Calculated properties

HISS + one-dimensional multiphonon theory with HSE06 coupling gives an arsenic substitutional on nitrogen in beta-Si3N4 (N site, CN = 3 (Si), d_avg = 1.74 Å, M = 1 μB (q = -3), 0 μB (q = -4)) (remark: it has rearranged away from the named sites; one charge is never the lowest (negative U); an unsure charge correction; the repulsion is overstated; such values missed their lab check badly, and real capture can be far faster) a σ_n (direct multiphonon, 300 K, q = -3) of 6.1e-21 cm². HISS + one-dimensional multiphonon theory with HSE06 coupling predicts that interstitial O in monoclinic HfO2 (space group P21/c) (net spin 1 μB at charge -1 and 0 μB at charge -2) (remark: one charge is never the lowest (negative U); such values missed their lab check badly, and real capture can be far faster) has a σ_n (direct multiphonon, 300 K, q = -1) of 3e-22 cm². HISS + one-dimensional multiphonon theory with HSE06 coupling predicts that an iridium interstitial defect in alpha-Al2O3 (space group #167) (overall spin moment 1 μB when the defect charge is +2, 0 μB when it is +1) (remark: other routes probably dominate; depends on where the coupling is taken; such values missed their lab check badly, and real capture can be far faster) has a σ_n (direct multiphonon, 300 K, q = +2) of 1.1e-20 cm². r2SCAN + one-dimensional multiphonon theory with HSE06 coupling predicts that W on In's site in InGaZnO4 (space group P2/m) (with its cations ordered, on the In site with 6 O neighbours at a mean 2.19 Å, net spin 0 μB at charge +3 and 1 μB at charge +2) (remark: from an extrapolated curve; near or past the s-wave limit, so it only shows fast capture; such values missed their lab check badly, and real capture can be far faster) has a σ_n (direct multiphonon, 300 K, q = +3) of 6.6e-14 cm². DD-r2SCAN + one-dimensional multiphonon theory with HSE06 coupling gives a nitrogen interstitial in wurtzite GaN (overall spin moment 1 μB when the defect charge is +2, 2 μB when it is +1) (remark: from an extrapolated curve; other routes probably dominate; such values missed their lab check badly, and real capture can be far faster) a σ_n (direct multiphonon, 300 K, q = +2) of 1e-24 cm². HISS + one-dimensional multiphonon theory with HSE06 coupling gives interstitial N in 4H-SiC (space group P63mc) (net spin 0 μB at charge +1 and 1 μB at charge 0) (remark: from an extrapolated curve; other routes probably dominate; such values missed their lab check badly, and real capture can be far faster) a σ_n (direct multiphonon, 300 K, q = +1) of 3.8e-24 cm². r2SCAN + one-dimensional multiphonon theory with HSE06 coupling predicts that Br on O's site in alpha-quartz SiO2 (space group P3221) (net spin 0 μB at charge +1 and 1 μB at charge 0) (remark: one vibration describes it poorly; from an extrapolated curve; other routes probably dominate; near or past the s-wave limit, so it only shows fast capture; such values missed their lab check badly, and real capture can be far faster) has a σ_n (direct multiphonon, 300 K, q = +1) of 4.8e-18 cm². DD-r2SCAN + one-dimensional multiphonon theory with HSE06 coupling gives a nitrogen substitutional in diamond cubic Si (space group #227) (overall spin moment 0 μB when the defect charge is +1, 1 μB when it is 0) (remark: the carrier changes its orbital on the way; such values missed their lab check badly, and real capture can be far faster) a hole capture cross section by direct multiphonon emission at room temperature for the defect in charge state 0 of 2.7e-15 cm². HISS + one-dimensional multiphonon theory with HSE06 coupling gives an iridium substitutional in Ge-I (overall spin moment 0 μB when the defect charge is +1, 1 μB when it is 0) (remark: the carrier changes its orbital on the way; other routes probably dominate; such values missed their lab check badly, and real capture can be far faster) a hole capture cross section by direct multiphonon emission at room temperature for the defect in charge state 0 of 6e-16 cm². HISS + one-dimensional multiphonon theory with HSE06 coupling gives a silicon vacancy in zinc-blende SiGe (atomically ordered alloy, net magnetization 1 μB/cell (q = +1), 0 μB/cell (q = 0)) (remark: the spin is unsure; a lower electronic state was found; the carrier changes its orbital on the way; from an extrapolated curve; near or past the s-wave limit, so it only shows fast capture; such values missed their lab check badly, and real capture can be far faster) a hole capture cross section by direct multiphonon emission at room temperature for the defect in charge state 0 of 1.9e-13 cm². HSE06 + one-dimensional multiphonon theory predicts that interstitial H in HfZrO4 (space group Pc) (net spin 0 μB at charge +1 and 1 μB at charge 0) (remark: one charge is never the lowest (negative U); from an extrapolated curve; near or past the s-wave limit, so it only shows fast capture; such values missed their lab check badly, and real capture can be far faster) has a σ_n (direct multiphonon, 300 K, q = +1) of 1.6e-14 cm², a σ_n (direct multiphonon, 150 K, q = +1) of 1.4e-14 cm², a σ_n (direct multiphonon, 450 K, q = +1) of 1.9e-14 cm², a nonradiative electron capture coefficient at room temperature, direct multiphonon emission, for a center initially in charge state +1 of 1.4e-07 cm³/s and a local Arrhenius activation energy of the electron-capture cross-section σ_n at about 300 K, trap charge +1 before capture of 0.01 eV. HISS + one-dimensional multiphonon theory with HSE06 coupling gives a vanadium substitutional on indium in bixbyite In2O3 (In site, CN = 6 (O), d_avg = 2.19 Å, M = 0 μB (q = +2), 1 μB (q = +1)) (remark: the host also self-traps holes; the repulsion is overstated; such values missed their lab check badly, and real capture can be far faster) a hole capture cross section by direct multiphonon emission at room temperature for the defect in charge state +1 of 6.3e-22 cm².